Simulation summary

Crystal, Symmetry, System, Theory, Remark, Result
rhodium monosilicide, "Pnma, #62", Ti_Si center, RPBE, not checked against measurements, "defect formation energy relative to the lowest-energy Ti site at the Rh-rich limit where a native defect becomes spontaneous 0.00 eV; defect formation energy relative to the lowest-energy Ti site at the Si-rich limit where a native defect becomes spontaneous 2.58 eV; formation energy relative to the most stable Ti site, at the midpoint of the chemical potential range 0.00 eV"
ruthenium monoaluminide, "Pm-3m, #221", Ti_Ru center, DFT-PBEsol, not checked against measurements, "defect formation energy relative to the lowest-energy Ti site at the Ru-rich limit where a native defect becomes spontaneous 2.82 eV; defect formation energy relative to the lowest-energy Ti site at the Al-rich limit where a native defect becomes spontaneous 0.54 eV; formation energy relative to the most stable Ti site, at the midpoint of the chemical potential range 1.68 eV"
NiAl, Pm-3m, Ti on Al's site, RPBE, not checked against measurements, "defect formation energy relative to the lowest-energy Ti site at the Ni-rich limit where a native defect becomes spontaneous 0.00 eV; defect formation energy relative to the lowest-energy Ti site at the Al-rich limit where a native defect becomes spontaneous 0.00 eV; formation energy relative to the most stable Ti site, at the midpoint of the chemical potential range 0.00 eV"
nickel disilicide, "Fm-3m, #225", Ti_i center, DFT-PBEsol, not checked against measurements; the real crystal may never be dilute in its defects, "defect formation energy relative to the lowest-energy Ti site at the Ni-rich limit where a native defect becomes spontaneous 0.00 eV; defect formation energy relative to the lowest-energy Ti site at the Si-rich limit where a native defect becomes spontaneous 0.00 eV; formation energy relative to the most stable Ti site, at the midpoint of the chemical potential range 0.00 eV"